DFT results

compound; system; method; remark; stable charge state q at EF = EV (In₀.₅Ga₀.₅As) [e]; most stable defect charge when the Fermi energy is at the bottom of the In₀.₅Ga₀.₅As conduction band [e]
Ga vacancy near the Al₂O₃/In₀.₅Ga₀.₅As(001) (As-terminated) interface; d = 8.4 Å from interface 2 into In₀.₅Ga₀.₅As, bottom As-terminated (001) face of In₀.₅Ga₀.₅As facing Al₂O₃, 4-fold As coordination; TASK; "one site in one model; shallow levels aren't counted; the defect moves or rebonds away from this site"; 1; -3